Within B2GP-PLYP-D3(BJ)//ωB97X-D3(BJ), the gas-phase electron-impact dissociative ionization SnH(NH$_2$)$_3$ + e⁻ → NH$_2$⁺ + SnH(NH$_2$)$_2$ + 2e⁻ (remark: not checked against measurements) is found to have a thermochemical threshold energy at 0 K of 14.20 eV.

Within r2SCAN+rVV10, the band of the symmetric Mo-O stretch of O bonded to Mo and Zr (mixed with the skeletal bend at Zr bonded to seven O; one mode per cell) at the reacting site after the step O-H* + MoO2Cl2 → O-MoO2Cl* + HCl on hydroxylated (-111) surface of monoclinic ZrO$_2$ with 4.5 bridging OH groups per nm² (1.3 nm² cell) (remark: not checked against measurements; the product may have lower forms) is found to have an infrared intensity (per cell, field normal to the surface) of 60 km/mol.

SF$_6$ adsorbed on bare Ti-terminated TiN(111) (coverage 1.08 per nm², intact) was studied in r2SCAN+rVV10 (remark: the slab's magnetism is unchecked; the slab's magnetism is probably much exaggerated; at best metastable, as a reacted form is lower in r2SCAN+rVV10), where its shortest bond from adsorbate F to surface Ti equals 2.78 Å and its largest change in S-F bond length on adsorption equals 0.034 Å.

Within RPBE on rescaled r2SCAN geometries, a free-standing 0.98 nm diameter [100] nanowire of cubic Rh in Fm-3m, #225 (21 atoms per repeat) (remark: functionals differ widely on its moments) is found to have a largest atomic magnetic moment of 0.00 μB.

a single Mo adatom at a close-packed step, with W in every second site of its edge, of Mo(110) was studied in r2SCAN+rVV10 (remark: this method missed its lab check on barriers; the slab's magnetism may be an artefact; the added element's arrangement is assumed), where its hopping barrier on the upper terrace equals 0.675 eV, its hopping barrier along the step's foot equals 0.758 eV, its barrier for descending the step by a hop, from its upper edge equals 1.690 eV, its Ehrlich-Schwoebel barrier by a hop (descent saddle less terrace saddle) equals 1.341 eV, its barrier for descending the step by exchange, from its upper edge equals 0.815 eV and its Ehrlich-Schwoebel barrier by exchange (descent saddle less terrace saddle) equals 0.466 eV.

A Ga atom (bonded to 4 O at 1.84 to 1.93 Å) in amorphous InGaZnO4 (cooled at 270 K/ps) (defect-free, quenched sample 3) was studied in r2SCAN with semicore states (remark: such values missed their lab check; a learned potential made the glass), where its quadrupole coupling C_Q of ⁷¹Ga equals 25.4 MHz.

The etch step *Ti + *OH + HF(g) → *Ti-F + H2O(g) (HF turning OH into H2O; once the site has reacted with 1 HF) on clean (101) surface of anatase TiO$_2$ (1.16 nm² cell) was studied in r2SCAN+rVV10 (remark: not checked against measurements), where its adsorption energy before reaction (negative if bound) equals -0.84 eV, its reaction energy (from the separated reactants to the separated products) equals -0.14 eV and its reaction energy (from the separated reactants to the adsorbed products, before desorption) equals -1.01 eV.

Within r2SCAN molecular dynamics, a recoiling Al atom in Al$_2$O$_3$ (corundum structure, bonded to 6 O, 190-atom cell at 0 K, kicked about 3° off the line of one of its bonds, towards that neighbour, 3° from pointing at a bonded neighbour, 115° from the c axis, on a line that passes 0.1 Å from the O atom 1.9 Å ahead, one trajectory after a recoil of 39.1 eV) is found to have a number of vacant Al sites left of 0.00, a number of vacant O sites left of 1, a number of atoms left out of place (interstitial, shifted or on another element's site) of 2, a number of atoms that took a like atom's site of 0.00 and a final distance of the struck atom from its site of 0.1 Å.

The Mn$_{i}$ defect in MgO (with the pure elements as reservoirs) was studied in r2SCAN with HSE06 band edges (remark: a lower state may be missing; not checked against measurements), where its formation energy with Fermi level in mid gap equals 8.15 eV and its most stable charge with Fermi level in mid gap equals 1 e.

Within HSE06 ΔSCF on r2SCAN+rVV10 geometries, a surface O atom (bonded to H and Zn; accepting an H bond from O; 0.6 Å above the adsorbate-free surface's top heavy atom) beside intact adsorbed acetic acid on hydroxylated wurtzite ZnO(0001) with a bridging OH density of 5.6 × 10¹⁴ cm⁻² (coverage 0.92 per nm²) (remark: the slab has an unscreened polarization field; the slab's own field lowers the top's lines by roughly 0.2 eV against the substrate's; at best metastable, as a reacted form is lower; a bond of the surface opens) is found to have a core-level O 1s binding energy (from the vacuum level of the adsorbate-free surface, calibrated to one measured line) of 534.14 eV and a core-level O 1s binding-energy shift (relative to the substrate's own line) of 1.03 eV.

Within r2SCAN+rVV10, a shorted capacitor of wurtzite Al0.67Sc0.33N (0001) between Al-ended RhAl(001) electrodes (8 cation planes thick, ordered alloy with zigzag chains of the rarer cation, CsCl-type RhAl strained to fit the film, abrupt single-domain model, at the interface that the polarization points toward) (remark: not checked against measurements; the electrode is strained by up to 5.3%) is found to have an areal density of contacts from the film's Al to the electrode's Al of 4.8 per nm², a shortest length of contacts from the film's Al to the electrode's Al of 2.74 Å, a mean length of contacts from the film's Al to the electrode's Al of 2.78 Å, an areal density of contacts from the film's Sc to the electrode's Al of 4.8 per nm², a shortest length of contacts from the film's Sc to the electrode's Al of 2.98 Å and a mean length of contacts from the film's Sc to the electrode's Al of 3.08 Å.

Within LAK on r2SCAN geometries, the O atom (of those within 4 Å) whose 1s level changes most at an O vacancy (charge 0) in non-crystalline Ga$_2$O$_3$ (remark: such values missed their lab check; a learned potential made the glass; some sites include a lasting rearrangement of the glass) is found to have a size of the quadrupole coupling C_Q of ¹⁷O (mean over 17 sites) of 5.05 MHz, a size of the quadrupole coupling C_Q of ¹⁷O (lowest of 17 sites) of 3.27 MHz, a size of the quadrupole coupling C_Q of ¹⁷O (highest of 17 sites) of 6.92 MHz, a scatter (1σ) of the size of the quadrupole coupling C_Q of ¹⁷O (over 17 sites) of 0.96 MHz, a size of the quadrupole coupling C_Q of ¹⁷O (mean over the 12 sites where it's bonded to 3 Ga) of 5.52 MHz and a size of the quadrupole coupling C_Q of ¹⁷O (mean over the 3 sites where it's bonded to 4 Ga) of 3.54 MHz.